## tetragonal Ga-Mg-Bi compound Ga2Mg5Bi [I4/mmm], +1.6% biaxial strain in the (001) plane
hybrid DFT (HSE06) results
density of states within about 0.2 eV of the Fermi level: 0.398 states/eV per atom

## trigonal Ge3S2Te4 [P3m1], -1% biaxial strain in the (0001) plane
DFT (LDA) results
density of states within about 0.2 eV of the Fermi level: 0.699 states/eV per atom

## rhombohedral Pb2MgSn2Se5 (lead magnesium tin selenide) [R-3m], on the lattice of Pb2MgSn2S5
DFT (r2SCAN) results
density of states within about 0.2 eV of the Fermi level: 0.033 states/eV per atom

## Ta3Mo4 [I4/mmm]
DFT-PBEsol results
density of states within about 0.2 eV of the Fermi level: 0.539 states/eV per atom
shear modulus (Hill average): 103.0 GPa
Young's modulus (Hill average): 272.1 GPa
elastic constant C11: 441.4 GPa
elastic constant C12: 155.1 GPa
elastic constant C13: 162.4 GPa

## orthorhombic Ti5Si (titanium silicide) [Cmmm]
DFT (r2SCAN) results
density of states within about 0.2 eV of the Fermi level: 0.980 states/eV per atom

## tetragonal Ti-Nb-Ir-Cu compound Ti2Nb2IrCu [P4/mmm], on the lattice of Zr2Ti2IrCu
hybrid DFT (HSE06) results
density of states within about 0.2 eV of the Fermi level: 0.767 states/eV per atom

## tetragonal RbCuCrTe2 (rubidium copper chromium telluride) [I-4m2]
MS-PBEl results
density of states within about 0.2 eV of the Fermi level: 0.395 states/eV per atom
spin polarisation near the Fermi level: 100 %
largest spin moment on one atom: 3.796 μB

## WGe [P4/nmm]
SCAN results
density of states within about 0.2 eV of the Fermi level: 0.189 states/eV per atom
mean Fermi velocity: 4.629 10⁵ m/s

## rhombohedral KHfTe2 (potassium hafnium telluride) [R3m]
DFT-PBEsol results
density of states within about 0.2 eV of the Fermi level: 0.476 states/eV per atom
mean Fermi velocity: 4.737 10⁵ m/s
shear modulus (Hill average): 21.24 GPa
Young's modulus (Hill average): 53.76 GPa
elastic constant C11: 64.23 GPa
elastic constant C12: 21.76 GPa

## trigonal Fe2Si (iron silicide) [P-3m1]
DFT (LDA) results
density of states within about 0.2 eV of the Fermi level: 0.641 states/eV per atom
spin polarisation near the Fermi level: 38.71 %
largest spin moment on one atom: 2.378 μB
magnetocrystalline anisotropy (positive for an easy axis): -0.048 meV/atom
magnetocrystalline anisotropy per volume (positive for an easy axis): -0.754 MJ/m³
orbital moment of the most magnetic element: 0.012 μB

## tetragonal Nb-Rh-Ga compound NbRh6Ga [P4/mmm]
DFT-PBEsol results
density of states within about 0.2 eV of the Fermi level: 0.715 states/eV per atom

## orthorhombic BaRuN3 (barium ruthenium nitride) [Pmc21]
DFT (r2SCAN) results
density of states within about 0.2 eV of the Fermi level: 0.220 states/eV per atom

## TaMoS2Se2, freestanding sheet, +4% uniaxial strain along a shortest lattice vector
hybrid DFT (HSE06) results
density of states within about 0.2 eV of the Fermi level: 0.227 states/eV per atom
energy relative to the unstrained cell: 16.22 meV/atom
uniaxial stress, positive in tension: 4.153 N/m

## tetragonal Mn-Mo compound MnMo7 [P4/mmm], +0.8% biaxial strain in the (100) plane
DFT-PBEsol results
density of states within about 0.2 eV of the Fermi level: 0.854 states/eV per atom
spin polarisation near the Fermi level: 32.98 %
largest spin moment on one atom: 1.859 μB
energy relative to the unstrained cell: 2.126 meV/atom
mean in-plane stress, positive in tension: 3.169 GPa

## tetragonal Nb-Ru compound NbRu [P4/nmm]
DFT-PBEsol results
density of states within about 0.2 eV of the Fermi level: 1.039 states/eV per atom
shear modulus (Hill average): 76.30 GPa
Young's modulus (Hill average): 206.2 GPa
elastic constant C11: 325.0 GPa
elastic constant C12: 204.5 GPa
elastic constant C13: 175.7 GPa

## orthorhombic W-Co-Pt compound W3Co3Pt2 [Pmm2]
DFT (r2SCAN) results
density of states within about 0.2 eV of the Fermi level: 0.701 states/eV per atom
spin polarisation near the Fermi level: -30.55 %
largest spin moment on one atom: 2.019 μB

## Ta3Os [Pm-3n], +0.75% uniaxial strain along [110]
DFT-PBEsol results
density of states within about 0.2 eV of the Fermi level: 0.581 states/eV per atom
energy relative to the unstrained cell: 0.763 meV/atom
uniaxial stress, positive in tension: 1.963 GPa

## rhombohedral Hf3RuC2N2 [R-3m], on the lattice of Hf3TaC2N2
MS-B86bl results
remark: doubtful: the average over energy may be far from the value at the Fermi level itself, and can even change the other way
density of states within about 0.2 eV of the Fermi level: 0.376 states/eV per atom

## tetragonal V2P (vanadium phosphide) [I4/mcm]
MS-PBEl results
density of states within about 0.2 eV of the Fermi level: 0.867 states/eV per atom

## CuInSb [I4mm]
rev-vdW-DF2 results
density of states within about 0.2 eV of the Fermi level: 0.433 states/eV per atom

## orthorhombic HfTi3Si4 (hafnium titanium silicide) [Pmmm]
WC results
density of states within about 0.2 eV of the Fermi level: 0.575 states/eV per atom

## HfZrTaSe6 [P3m1]
r2SCAN+D3(BJ) results
density of states within about 0.2 eV of the Fermi level: 0.304 states/eV per atom

## orthorhombic Pd-Sn compound PdSn3 [Pmmn], -1% biaxial strain in the (001) plane
DFT-PBEsol results
remark: doubtful: the k-mesh, or the interpolation on it, may be too coarse
density of states within about 0.2 eV of the Fermi level: 0.473 states/eV per atom

## Ti3NbCoAl5 [P4mm], -3% uniaxial strain along [001]
r2SCAN+rVV10 results
density of states within about 0.2 eV of the Fermi level: 0.739 states/eV per atom